DFT results

RPBE on r2SCAN+rVV10 geometries predicts that the Pt(111)/Pca2_1-Hf₀.₅Zr₀.₅O₂(111)/Pt(111) junction in short circuit (6 cation planes thick, ordered alloy, fcc Pt strained to fit the film, abrupt single-domain model, polarization counted from cubic fluorite, with Y in place of all the outermost cations and 1/2 O removed for each outermost cation at its top interface, at the top electrode) (remark: the same calculation in r2SCAN+rVV10 missed its lab check; an electrode reconstructed; includes any change in the interface's bonding) has a change in the interfacial barrier EC − EF on ferroelectric switching (P away from minus toward the electrode) of 0.61 eV.

RPBE on r2SCAN+rVV10 geometries gives WZ Al₀.₆₇Sc₀.₃₃N(0001) between (0001)-oriented ruthenium plates with no voltage across them (8 cation planes thick, ordered alloy with zigzag chains of the rarer cation, hcp Ru strained to fit the film, abrupt single-domain model, with 1/3 N removed for each outermost cation at its top interface, at the top electrode) (remark: the same calculation in r2SCAN+rVV10 missed its lab check; includes any change in the interface's bonding) a change in the interfacial barrier EC − EF on ferroelectric switching (P away from minus toward the electrode) of 0.45 eV.

PBEsol on r2SCAN+rVV10 geometries gives a polar Pca2_1 ZrO₂(001) slab between the (110) faces of two molybdenum electrodes shorted together (8 cation planes thick, bcc Mo strained to fit the film, abrupt single-domain model, polarization counted from cubic fluorite, with 1/2 O added for each outermost cation at its top interface, at the bottom electrode) (remark: the same calculation in r2SCAN+rVV10 missed its lab check; includes any change in the interface's bonding) a change in the interfacial barrier EC − EF on ferroelectric switching (P away from minus toward the electrode) of -0.06 eV.

r2SCAN+rVV10 predicts that an MFM capacitor of o-phase (Pca21) Hf₀.₅Zr₀.₅O₂ (001) with its TaC(001) top and bottom electrodes shorted (film thickness 8 cation planes, ordered cation arrangement, misfit strain taken up by rock-salt TaC, sharp interfaces, no domain walls, P measured from cubic fluorite) (remark: this method missed its lab check; the electrode is strained by up to 5.3%; includes any change in the interface's bonding) has a change in the interfacial barrier EC − EF on ferroelectric switching (P away from minus toward the electrode) of 1.54 eV and a λ_eff of the electrode/film interface of 0.187 angstrom.

RPBE on r2SCAN+rVV10 geometries gives a short-circuited IrO₂(100)/Hf₀.₅Zr₀.₅O₂(001)/IrO₂(100) capacitor with a polar Pca2_1 film and O-terminated electrodes (8 cation planes thick, ordered alloy, rutile IrO2 strained to fit the film, abrupt single-domain model, polarization counted from cubic fluorite, with 1/2 O removed for each outermost cation at its top interface, at the bottom electrode) (remark: the same calculation in r2SCAN+rVV10 missed its lab check; an electrode reconstructed; includes any change in the interface's bonding) a change in the interfacial barrier EC − EF on ferroelectric switching (P away from minus toward the electrode) of 2.04 eV.

RPBE on r2SCAN+rVV10 geometries predicts that the W(110)/wz-Zn₀.₆₇Mg₀.₃₃O(0001)/W(110) heterostructure under short-circuit conditions (8 cation planes, ordered, zigzag minority-cation chains, bcc W matched to film, single domain) (remark: the same calculation in r2SCAN+rVV10 missed its lab check; the electrode is strained by up to 5.7%; an interface reacted; carriers spilled into the film in r2SCAN+rVV10, so barriers and fields reflect a pinned band edge, not the interface; includes any change in the interface's bonding) has a change in the interfacial barrier EC − EF on ferroelectric switching (P away from minus toward the electrode) of -0.64 eV.

r2SCAN+rVV10 predicts that a short-circuited HfN(111)/Hf₀.₅Zr₀.₅O₂(001)/HfN(111) capacitor with a polar Pca2_1 film and Hf-terminated electrodes (film thickness 8 cation planes, ordered cation arrangement, misfit strain taken up by rock-salt HfN, sharp interfaces, no domain walls, P measured from cubic fluorite) (remark: this method missed its lab check; the electrode is strained by up to 5.3%; includes any change in the interface's bonding) has a change in the interfacial barrier EC − EF on ferroelectric switching (P away from minus toward the electrode) of 0.53 eV and a λ_eff of the electrode/film interface of 0.048 angstrom.

RPBE on r2SCAN+rVV10 geometries gives a tetragonal-phase (P4mm) PbTiO₃ (001) capacitor with a SrO-ended SrRuO₃(001) lower electrode and a Pd(001) upper electrode, shorted (17 cation planes thick, ending in TiO2, cubic perovskite SrRuO3 and fcc Pd strained to fit the film, abrupt single-domain model, at the top electrode) (remark: the same calculation in r2SCAN+rVV10 missed its lab check; sensitive to spin; a band edge is near the Fermi level in r2SCAN+rVV10, so carriers may spill into the film; carriers spilled into the film in r2SCAN+rVV10, so barriers and fields reflect a pinned band edge, not the interface; includes any change in the interface's bonding) a change in the interfacial barrier EC − EF on ferroelectric switching (P away from minus toward the electrode) of 0.86 eV.

RPBE on r2SCAN+rVV10 geometries gives a Pca2_1 Hf₀.₅Zr₀.₅O₂(001) ferroelectric capacitor with CoSi₂(110) top and bottom electrodes in short circuit (cation-ordered alloy, 8 cation planes thick, fluorite-structured CoSi₂ coherently strained to the film, sharp interfaces, no domain walls, polarization with respect to cubic fluorite) (remark: the same calculation in r2SCAN+rVV10 missed its lab check; includes any change in the interface's bonding) a change in the interfacial barrier EC − EF on ferroelectric switching (P away from minus toward the electrode) of -0.42 eV.

LDA on r2SCAN+rVV10 geometries predicts that a short-circuited TiN(111)/ZrO₂(001)/TiN(111) capacitor with a polar Pca2_1 film and Ti-terminated electrodes (8 cation layers, rock-salt TiN strained to match the film, abrupt interfaces, single domain, polarization referenced to cubic fluorite) (remark: the same calculation in r2SCAN+rVV10 missed its lab check; a band edge is near the Fermi level in r2SCAN+rVV10, so carriers may spill into the film; electrons in the film probably pin an interface's barrier; includes any change in the interface's bonding) has a change in the interfacial barrier EC − EF on ferroelectric switching (P away from minus toward the electrode) of 0.42 eV.

LDA on r2SCAN+rVV10 geometries gives a polar Pca2_1 Hf₀.₅Zr₀.₅O₂(001) slab between the (110) faces of two molybdenum electrodes shorted together (8 cation planes thick, ordered alloy, bcc Mo strained to fit the film, abrupt single-domain model, polarization counted from cubic fluorite, with Ti in place of all the outermost cations at its top interface, at the top electrode) (remark: the same calculation in r2SCAN+rVV10 missed its lab check; includes any change in the interface's bonding) a change in the interfacial barrier EC − EF on ferroelectric switching (P away from minus toward the electrode) of -0.88 eV.

LDA on r2SCAN+rVV10 geometries gives a polar Pca2_1 Hf₀.₅Zr₀.₅O₂(001) slab between the (110) faces of two tungsten electrodes shorted together (8-cation-plane ordered alloy film, ε_biaxial = +1%, W (bcc) strained to match, abrupt contacts, single-domain state, P vs. cubic fluorite) (remark: the same calculation in r2SCAN+rVV10 missed its lab check; includes any change in the interface's bonding) a change in the interfacial barrier EC − EF on ferroelectric switching (P away from minus toward the electrode) of -0.49 eV.

RPBE on r2SCAN+rVV10 geometries predicts that the W(110)/wz-Al₀.₆₇Sc₀.₃₃N(0001)/W(110) heterostructure under short-circuit conditions (8 cation planes thick, ordered alloy with zigzag chains of the rarer cation, bcc W strained to fit the film, abrupt single-domain model, with 1 N added for each outermost cation at its top interface, at the top electrode) (remark: the same calculation in r2SCAN+rVV10 missed its lab check; an electrode reconstructed; includes any change in the interface's bonding) has a change in the interfacial barrier EC − EF on ferroelectric switching (P away from minus toward the electrode) of 0.42 eV.

LDA on r2SCAN+rVV10 geometries predicts that the Pt(111)/wz-Al₀.₆₇Sc₀.₃₃N(0001)/Pt(111) heterostructure under short-circuit conditions (8 cation planes thick, ordered alloy with zigzag chains of the rarer cation, fcc Pt strained to fit the film, single domain, with 1/3 F added for each outermost cation at its top interface, at the bottom electrode) (remark: the same calculation in r2SCAN+rVV10 missed its lab check; an interface reacted; includes any change in the interface's bonding) has a change in the interfacial barrier EC − EF on ferroelectric switching (P away from minus toward the electrode) of -0.41 eV.

r2SCAN+rVV10 gives the Mo(110)/wz-Al₀.₆₇Sc₀.₃₃N(0001)/Mo(110) heterostructure under short-circuit conditions (8 cation planes thick, ordered alloy with zigzag chains of the rarer cation, bcc Mo strained to fit the film, abrupt single-domain model, with W in place of the metal of the electrode's first plane at its top interface, at the top electrode) (remark: this method missed its lab check; includes any change in the interface's bonding) a change in the interfacial barrier EC − EF on ferroelectric switching (P away from minus toward the electrode) of -0.49 eV and a λ_eff of the electrode/film interface of -0.019 angstrom.

TASK on r2SCAN+rVV10 geometries gives a shorted capacitor of wurtzite Al0.67Sc0.33N (0001) between Ti-ended TiN(111) electrodes (8 cation planes thick, ordered alloy with zigzag chains of the rarer cation, rock-salt TiN strained to fit the film, abrupt single-domain model, with Nb in place of the metal of the electrode's first plane at its top interface, at the top electrode) (remark: the same calculation in r2SCAN+rVV10 missed its lab check; the electrode is strained by up to 5.6%; includes any change in the interface's bonding) a change in the interfacial barrier EC − EF on ferroelectric switching (P away from minus toward the electrode) of -0.96 eV.

PBEsol with a finer k-mesh on r2SCAN+rVV10 geometries gives a shorted capacitor of polar (Pca21) Hf0.5Zr0.5O2 (001) on Ti-ended TiN(111) and under Al(111) (8 cation planes thick, ordered alloy, rock-salt TiN and fcc Al strained to fit the film, abrupt single-domain model, polarization counted from cubic fluorite, at the bottom electrode) (remark: the same calculation in r2SCAN+rVV10 missed its lab check; the top electrode is strained by up to 6.9%; an electrode reconstructed; includes any change in the interface's bonding) a change in the interfacial barrier EC − EF on ferroelectric switching (P away from minus toward the electrode) of 0.56 eV.

PBEsol on r2SCAN+rVV10 geometries predicts that a shorted capacitor of tetragonal (P4mm) PbZr0.5Ti0.5O3 (001) between Au(001) electrodes (17 cation planes thick, ending in PbO, ordered alloy, fcc Au strained to fit the film, abrupt single-domain model) (remark: the same calculation in r2SCAN+rVV10 missed its lab check; includes any change in the interface's bonding) has a change in the interfacial barrier EC − EF on ferroelectric switching (P away from minus toward the electrode) of 1.09 eV.

r2SCAN+rVV10 gives a shorted capacitor of tetragonal (P4mm) BaTiO3 (001) between VN(001) electrodes (16 cation planes thick, ending in TiO2 below and BaO above, rock-salt VN strained to fit the film, abrupt single-domain model, at the top electrode) (remark: this method missed its lab check; carriers spilled into the film in r2SCAN+rVV10, so barriers and fields reflect a pinned band edge, not the interface; includes any change in the interface's bonding) a change in the interfacial barrier EC − EF on ferroelectric switching (P away from minus toward the electrode) of -0.35 eV and a λ_eff of the electrode/film interface of -0.043 angstrom.

spin-polarized r2SCAN+rVV10 on geometries relaxed without spin gives a shorted capacitor of wurtzite Al0.86Sc0.14N (0001) between W-ended WN(0001) electrodes (8 cation planes thick, ordered alloy with zigzag chains of the rarer cation, NiAs-type WN strained to fit the film, abrupt single-domain model) (remark: the same calculation in r2SCAN+rVV10 missed its lab check; includes any change in the interface's bonding) a change in the interfacial barrier EC − EF on ferroelectric switching (P away from minus toward the electrode) of -0.75 eV.

PBEsol with a finer k-mesh on r2SCAN+rVV10 geometries gives a wurtzite-type Zn₀.₆₇Mg₀.₃₃O(0001) capacitor with Al-terminated IrAl(001) electrodes at zero bias (N = 8 cation planes, zigzag-chain ordering of the minority cation, IrAl (CsCl type) strained to the film, monodomain) (remark: the same calculation in r2SCAN+rVV10 missed its lab check; the electrode is strained by up to 6.2%; an interface reacted; a band edge is near the Fermi level in r2SCAN+rVV10, so carriers may spill into the film; includes any change in the interface's bonding) a change in the interfacial barrier EC − EF on ferroelectric switching (P away from minus toward the electrode) of -0.55 eV.

RPBE on r2SCAN+rVV10 geometries predicts that a wurtzite-type ZnO(0001) capacitor with N-terminated ZrN(111) electrodes at zero bias (single-domain film of 8 cation layers, sharp interfaces, rocksalt ZrN electrodes strained to the film lattice) (remark: the same calculation in r2SCAN+rVV10 missed its lab check; carriers spilled into the film in r2SCAN+rVV10, so barriers and fields reflect a pinned band edge, not the interface; includes any change in the interface's bonding) has a change in the interfacial barrier EC − EF on ferroelectric switching (P away from minus toward the electrode) of 1.23 eV.

TASK on r2SCAN+rVV10 geometries predicts that a short-circuited RuO₂(100)/Hf₀.₅Zr₀.₅O₂(001)/RuO₂(100) capacitor with a polar Pca2_1 film and O-terminated electrodes (8 cation planes thick, ordered alloy, rutile RuO2 strained to fit the film, abrupt single-domain model, polarization counted from cubic fluorite, with 1 O added for each outermost cation at its top interface, at the top electrode) (remark: the same calculation in r2SCAN+rVV10 missed its lab check; carriers spilled into the film in r2SCAN+rVV10, so barriers and fields reflect a pinned band edge, not the interface; sensitive to spin; includes any change in the interface's bonding) has a change in the interfacial barrier EC − EF on ferroelectric switching (P away from minus toward the electrode) of -1.39 eV.

TASK on r2SCAN+rVV10 geometries predicts that a shorted capacitor of polar (Pca21) Hf0.5Zr0.5O2 (111) between Ru(0001) electrodes (6 cation planes thick, ordered alloy, hcp Ru strained to fit the film, abrupt single-domain model, polarization counted from cubic fluorite, with Ta in place of the metal of the electrode's first plane at its top interface, at the top electrode) (remark: the same calculation in r2SCAN+rVV10 missed its lab check; an electrode reconstructed; includes any change in the interface's bonding) has a change in the interfacial barrier EC − EF on ferroelectric switching (P away from minus toward the electrode) of 0.09 eV.